Calculated properties

formula, symmetry, method, heat of formation [eV atom⁻¹]
intermetallic TaNb2, Cmmm, r²SCAN+D3(BJ), 0.00
BeHgS2 (beryllium mercury sulfide), Pmc2_1, r²SCAN+SOC, -0.69